Computed values

## Li<sub>3</sub>Mg<sub>2</sub>MoO<sub>6</sub> in C2/m, no. 12
r²SCAN+U results
magnitude of e²qQ/h at the Mo site: 3.24 MHz
position of the highest-frequency peak in the molybdenum NQR spectrum: 0.961 MHz

## Zr<sub>2</sub>Ni<sub>2</sub>Zn<sub>3</sub> in C2/m, no. 12
r2SCAN results
magnitude of e²qQ/h at the Ni site: 15.3 MHz
position of the highest-frequency peak in the nickel NQR spectrum: 8.02 MHz

## Ca<sub>2</sub>Pd<sub>2</sub>Au<sub>5</sub>In in P4/mbm, no. 127
r2SCAN results
magnitude of e²qQ/h at the Pd site: 121 MHz
position of the highest-frequency peak in the palladium NQR spectrum: 34.0 MHz
electric field gradient V<sub>zz</sub> at In: -0.96 ×10²¹ V/m²
electric field gradient asymmetry η at the indium nucleus: 0.00
magnitude of e²qQ/h at the In site: 18.0 MHz
position of the highest-frequency peak in the indium NQR spectrum: 3.00 MHz

## Pb<sub>5</sub>MnSb<sub>2</sub>O<sub>11</sub> in Cmcm, no. 63
r²SCAN+U results
magnitude of e²qQ/h at the Sb site: 37.6 MHz
position of the highest-frequency peak in the antimony NQR spectrum: 10.8 MHz

## La<sub>2</sub>ScIr<sub>4</sub>Sb<sub>3</sub> in P-4m2, no. 115
r2SCAN results
magnitude of e²qQ/h at the Sc site: 9.55 MHz
position of the highest-frequency peak in the scandium NQR spectrum: 2.05 MHz

## CaNb(PO<sub>4</sub>)<sub>2</sub> in C2/m, no. 12
r2SCAN results
magnitude of e²qQ/h at the Nb site: 78.1 MHz
position of the highest-frequency peak in the niobium NQR spectrum: 12.8 MHz
electric field gradient V<sub>zz</sub> at P: -3.55 ×10²¹ V/m²
electric field gradient asymmetry η at the phosphorus nucleus: 0.53

## La<sub>3</sub>AsS<sub>2</sub> in Immm, no. 71
r²SCAN+rVV10 results
magnitude of e²qQ/h at the S site: 0.416 MHz
position of the highest-frequency peak in the sulfur NQR spectrum: 0.209 MHz

## UV<sub>2</sub>O<sub>6</sub> in P-31m, no. 162
r²SCAN+U results
magnitude of e²qQ/h at the O site: 1.97 MHz
position of the highest-frequency peak in the oxygen NQR spectrum: 0.537 MHz

## ReNCl4 in I4
r²SCAN+rVV10 results
magnitude of e²qQ/h at the N site: 3.63 MHz
position of the highest-frequency peak in the nitrogen NQR spectrum: 2.72 MHz
electric field gradient V<sub>zz</sub> at Cl: 15.8 ×10²¹ V/m²
electric field gradient asymmetry η at the chlorine nucleus: 0.55
magnitude of e²qQ/h at the Cl site: 31.2 MHz
position of the highest-frequency peak in the chlorine NQR spectrum: 16.4 MHz

## LaPd<sub>4</sub>In<sub>2</sub>Ga in R-3m, no. 166
r2SCAN results
magnitude of e²qQ/h at the In site: 151 MHz
position of the highest-frequency peak in the indium NQR spectrum: 25.2 MHz
electric field gradient V<sub>zz</sub> at Ga: 0.05 ×10²¹ V/m²
electric field gradient asymmetry η at the gallium nucleus: 0.00
magnitude of e²qQ/h at the Ga site: 0.226 MHz
position of the highest-frequency peak in the gallium NQR spectrum: 0.113 MHz

## HfZn3 in P63/mmc
r2SCAN results
magnitude of e²qQ/h at the Zn site: 13.6 MHz
position of the highest-frequency peak in the zinc NQR spectrum: 3.85 MHz

## Rb<sub>3</sub>SbS<sub>3</sub> in P2<sub>1</sub>3, no. 198
r²SCAN+rVV10 results
magnitude of e²qQ/h at the S site: 24.6 MHz
position of the highest-frequency peak in the sulfur NQR spectrum: 12.3 MHz